Computed values

* Ba5As3Br (P63/mcm): r2SCAN+rVV10 average volume per atom 34.5 Å³ per atom
* R-3m Bi3Se4(0001) on Fm-3m BaF2(111): r2SCAN+rVV10 (remark: this method failed a lab check: work of separation) separation work 0.345 J/m^2
* Pnma MoO3(100) on P4/nmm SnO(001): r2SCAN+rVV10 separation work 0.743 J/m^2, minimum interfacial distance 2.99 Å, interface dipole potential step ΔV 2.53 eV
* R-3c AlF3(01-12) on R-3m BaTiF6(01-12): r2SCAN+rVV10 separation work 1.28 J/m^2, minimum interfacial distance 1.76 Å, interface dipole potential step ΔV 2.83 eV
* R-3c Al2O3(0001) with a Fdd2 PtF4(100) overlayer: r2SCAN+rVV10 with HSE06 band edges valence band lineup (PtF4 measured from Al2O3) -1.03 eV, conduction band lineup (PtF4 measured from Al2O3) -5.92 eV
* ZnxCd1−xSe (x = 0.25)/CdxMg1−xSe (x = 0.125) interface, pseudomorphic on InP(001): HSE06 with spin–orbit coupling conduction band lineup (Cd0.125Mg0.875Se measured from Zn0.25Cd0.75Se) 0.901 eV, valence band lineup (Zn0.25Cd0.75Se measured from Cd0.125Mg0.875Se) 0.742 eV, theoretical band gap E_g of Zn0.25Cd0.75Se 1.51 eV, theoretical band gap E_g of Cd0.125Mg0.875Se 3.15 eV
* Fm-3m NaCl(100) deposited on P4/nmm PrSF(001), lattice match 2: r2SCAN+rVV10 separation work 0.220 J/m^2, minimum interfacial distance 3.10 Å, interface dipole potential step ΔV -0.659 eV
* Ta2N3Cl (C2/m): r²SCAN mass of Cu taken up in step 1 relative to initial sample mass 14.5 %
* I4/mmm Sr4P2O(001) deposited on I-4 BAsO4(100): r2SCAN+rVV10 separation work 1.30 J/m^2, minimum interfacial distance 1.68 Å, interface dipole potential step ΔV -2.57 eV
* P63/mmc MoS2(0001) on P42/nmc ZrO2(101): r2SCAN+rVV10 with HSE06 band edges valence band lineup (MoS2 measured from ZrO2) 2.63 eV, conduction band lineup (MoS2 measured from ZrO2) -1.62 eV
* vertical HfSe2/MoSe2 heterostructure of monolayers: r2SCAN+rVV10 binding energy between the layers 15.4 meV/Å^2, vertical distance between the layers 3.53 Å, potential step due to the interface dipole 0.0369 eV
* 4H SiC(11-20) deposited on Pnma SrCO3(101): r2SCAN+rVV10 separation work 1.05 J/m^2, minimum interfacial distance 1.77 Å, interface dipole potential step ΔV 2.89 eV
* vertical PtTeSe/MoSTe heterostructure of monolayers: HSE06 with r2SCAN's spin-orbit shift (remark: unreliable, as it has next to no gap) theoretical band gap E_g of MoSTe 1.49 eV, theoretical band gap E_g of PtTeSe 1.13 eV
* P63mc GaN(10-10) contacted by P4/nmm ZrS(001): r2SCAN+rVV10 with HSE06 band edges (remark: this method failed a lab check: a barrier's change between two metals on one substrate) n-type Schottky barrier height 0.839 eV, p-type Schottky barrier height 2.36 eV
* Fd-3m MgAl2O4(110) on P-4m2 AlInAs2(112) [zincblende (110)]: r2SCAN+rVV10 with HSE06 band edges valence band lineup (MgAl2O4 measured from AlInAs2) -3.82 eV, conduction band lineup (MgAl2O4 measured from AlInAs2) 2.05 eV
* P41212 SiO2(100) with a R-3c AlF3(10-14) overlayer, lattice match 2: r2SCAN+rVV10 with HSE06 band edges valence band lineup (AlF3 measured from SiO2) -2.99 eV, conduction band lineup (AlF3 measured from SiO2) 0.203 eV